Calculated properties

| compound | case | functional | remark | result |
|---|---|---|---|---|
| HF + Ge(OH)(SiH3)3 → GeF(OH)(SiH3)2 + SiH4 (in water) | 1 M in pure H2O, no dissociation, no explicit solvent waters | PBE0-D3(BJ)/SMD//B3LYP-D4 | checked against only a few measurements; the continuum hydrates HF too weakly | free-energy change ΔG from reactants to products at 25 °C -38.2 kJ/mol |
| HF + GeH2(OH)(GeH3) → GeH4 + GeH2F(OH) (in water) | 1 M in pure H2O, no dissociation, no explicit solvent waters | r2SCAN-D4/SMD//B3LYP-D4 | checked against only a few measurements; the continuum hydrates HF too weakly | free-energy change ΔG from reactants to products at 25 °C -49.8 kJ/mol |
| aqueous reaction CH6O6Si4 (SMILES C[Si]12O[SiH]3O[SiH](O[SiH](O3)O1)O2) + H3PO4 → CH9O10PSi4 (SMILES C[Si]1(OP(=O)(O)O)O[SiH]2O[SiH](O)O[SiH](O2)O1) | 1 M in pure H2O, no dissociation, no explicit solvent waters | LC-ωPBE-D3(BJ)/SMD//B3LYP-D4 | checked against only a few measurements | free-energy change ΔG from reactants to products at 25 °C -51.2 kJ/mol |
| HF + Si(OH)3(NHSiH3) → SiH3(NH2) + SiF(OH)3 (in water) | 1 M in pure H2O, no dissociation, no explicit solvent waters | DLPNO-CCSD(T)/CBS//B3LYP-D4 plus ωB97M-V/SMD solvation | checked against only a few measurements; the continuum hydrates HF too weakly | free-energy change ΔG from reactants to products at 25 °C -71.5 kJ/mol |
| reaction Sb(OH)2(OSb(OH)2) + H2O = 2 Sb(OH)3 in aqueous medium | 1 M in pure H2O, no dissociation, no explicit solvent waters | r2SCAN-D4/SMD//B3LYP-D4 | checked against only a few measurements | free-energy change ΔG from reactants to products at 25 °C -6.8 kJ/mol |
| H2O + B(OH)2(NHSiH3) → SiH3(NH2) + B(OH)3 (in water) | 1 M in pure H2O, no dissociation, no explicit solvent waters | ωB97M-V/SMD//B3LYP-D4 | checked against only a few measurements | free-energy change ΔG from reactants to products at 25 °C -26.4 kJ/mol; electronic reaction energy -13.0 kJ/mol |
| NH2OH + GeH2(GeH3)2 → GeH(GeH3)2(ONH2) + H2 (in water) | 1 M in pure H2O, no dissociation, no explicit solvent waters | DLPNO-CCSD(T)/CBS//B3LYP-D4 plus ωB97M-V/SMD solvation | checked against only a few measurements | free-energy change ΔG from reactants to products at 25 °C 11.0 kJ/mol |
| aqueous reaction HF + H4O7Si4 (SMILES O[Si]12O[SiH]3O[SiH](O[SiH](O3)O1)O2) → H3FO6Si4 (SMILES F[Si]12O[SiH]3O[SiH](O[SiH](O3)O1)O2) + H2O | 1 M in pure H2O, no dissociation, no explicit solvent waters | ωB97M-V/C-PCM//B3LYP-D4 | checked against only a few measurements | free-energy change ΔG from reactants to products at 25 °C -15.6 kJ/mol |
| Sn(OH)3(OIn(OH)2(H2O)) → P(O)(OH)2(OIn(OH)2(H2O)) step in water (consuming H3PO4 and releasing Sn(OH)4) | 1 M in pure H2O, no dissociation, no explicit solvent waters | ωB97M-V/C-PCM//B3LYP-D4 | checked against only a few measurements | free-energy change ΔG from reactants to products at 25 °C -33.8 kJ/mol |
| Si(OH)2(CH3)(OSiH3) + HCl → SiCl(OH)2(CH3) + SiH3(OH) (in water) | 1 M in pure H2O, no dissociation, no explicit solvent waters | DLPNO-CCSD(T)/CBS//B3LYP-D4 plus ωB97M-V/SMD solvation | checked against only a few measurements | free-energy change ΔG from reactants to products at 25 °C 10.5 kJ/mol |
| H2O + SiCl2(OH)2 → HCl + SiCl(OH)3 (in water) | 1 M in pure H2O, no dissociation, no explicit solvent waters | ωB97M-V/C-PCM//B3LYP-D4 | checked against only a few measurements | free-energy change ΔG from reactants to products at 25 °C -23.8 kJ/mol |
| Cl2 + SiH(SiH3)3 → SiH3Cl + SiHCl(SiH3)2 (in water) | 1 M in pure H2O, no dissociation, no explicit solvent waters | ωB97M-V/SMD//B3LYP-D4 | checked against only a few measurements | free-energy change ΔG from reactants to products at 25 °C -348.5 kJ/mol; electronic reaction energy -348.6 kJ/mol |